Compound & Space group & System & Theory & Result \\
\hline
Ta2O3F3 & R-3m & - & DFT-r2SCAN & bulk modulus B 166 GPa \\
In5N6Y & No. 157 & temperature: 300, grain: 50 & Boltzmann equation in r2SCAN & BTE-calculated mean phonon thermal conductivity κph at 300 K using the r²SCAN functional 50.53 W/mK; worst-direction phonon thermal conductivity kph at 300 K (Boltzmann transport, r2SCAN) 47.86 W/mK; ratio of largest to smallest principal lattice thermal conductivity at 300 K from the phonon Boltzmann equation at the r²SCAN level 1.17; mean phonon Γ/ω at 300 K (r2SCAN BTE) 0.30 %; coherence fraction κC/(κP + κC) at 300 K from r2SCAN BTE calculations 1.00 %; mean phonon thermal conductivity κph at 300 K and 50 nm grain size calculated with the r2SCAN functional 15.5 W/mK \\
Hf3BSe2 & P63/mmc & - & r2SCAN+rVV10 & mass density 11.12 g/cc; energy relative to competing phases -8 meV atom⁻¹; cohesive energy (E_coh) 6.59 eV atom⁻¹; N(EF) 0.25 per eV per atom \\
HfMoSi & No. 129 & - & DFT-r2SCAN & mass density 10.03 g/cc; cohesive energy (E_coh) 6.17 eV atom⁻¹; N(EF) 0.572 per eV per atom \\
chalcopyrite MgN2Si & No. 122 & - & G0W0@r2SCAN & calculated minimum direct band gap (G0W0+SOC) 5.75 eV; calculated energy of the minimum direct gap above Eg in G₀W₀ with SO coupling 0.23 eV \\
CaKO6Ta2 & No. 31 & - & r2SCAN, from the optical spectrum & free-carrier plasma frequency ωp 3.68 eV \\
WO2 & P63/mmc & start: r²SCAN & GW (G0W0@r2SCAN) & calculated band-gap energy 1.79 eV \\
Ga2MoN4 & R-3 & - & DFT-r2SCAN & volume per atom 13.7 A^3/atom \\